Calculations on Ba3Cu4Si2 (space group C2/m) with r2SCAN meta-GGA yield a DOS at E_F of 0.42 per eV per atom.
With r2SCAN meta-GGA, we obtain for YNi2Te3 (yttrium nickel telluride) (space group P2_1/m) a DOS at E_F of 0.77 per eV per atom.
With r2SCAN meta-GGA, we obtain for palladium monotelluride (PdTe) (space group Fm-3m) a DOS at E_F of 0.56 per eV per atom.
Calculations on Ag9In2Ga intermetallic (space group P4/mmm) with r2SCAN meta-GGA yield a DOS at E_F of 0.32 per eV per atom.
With r2SCAN meta-GGA, we obtain for Sc2MgIn (space group Pmmm) a DOS at E_F of 0.74 per eV per atom.
With r2SCAN meta-GGA, we obtain for Gd3Ag3Ge2Si (space group P-62m) a DOS at E_F of 0.082 per eV per atom.
Calculations on SrMgIn11 intermetallic (space group C2/m) with r2SCAN meta-GGA yield a DOS at E_F of 0.40 per eV per atom.
With r2SCAN meta-GGA, we obtain for La3Mg2Co2 (space group C2/m) a DOS at E_F of 0.76 per eV per atom.
With r2SCAN meta-GGA, we obtain for La2Mg2Al15 intermetallic (space group R-3m) a DOS at E_F of 0.47 per eV per atom.
With r2SCAN meta-GGA, we obtain for V3Co2Pt3 intermetallic (space group Pmmm) a DOS at E_F of 0.71 per eV per atom.
Calculations on V2Ni5Ru intermetallic (space group Pbam) with r2SCAN meta-GGA yield a DOS at E_F of 0.41 per eV per atom.
Calculations on Pd4CuAu (space group P4/mmm) with r2SCAN meta-GGA yield a DOS at E_F of 1.06 per eV per atom.
Calculations on Y2MgZn3Ga4 intermetallic (space group P-4m2) with r2SCAN meta-GGA yield a DOS at E_F of 0.23 per eV per atom.
With r2SCAN+rVV10, we obtain for Tl2AgCuSe4 (thallium silver copper selenide) (space group I-4) a DOS at E_F of 0.015 per eV per atom.
With r2SCAN meta-GGA, we obtain for Rh5Ga2Ge (rhodium gallium germanide) (space group Pbam) a DOS at E_F of 0.45 per eV per atom.
With r2SCAN meta-GGA, we obtain for Nb2S (niobium sulfide) (space group C2/m) a DOS at E_F of 0.55 per eV per atom.